1. Si(100)-(2×1), with one H on each dimer atom, etch step (*O)2(*SiH)SiH + H(g) → (*O)2SiH2 + *SiH• (H• breaking the Si-Si dimer bond; O inserted in two of its back bonds), 1.18 nm² cell: r²SCAN+rVV10 equilibrium length of the newly formed Si-H bond in the optimized product structure 1.48 Å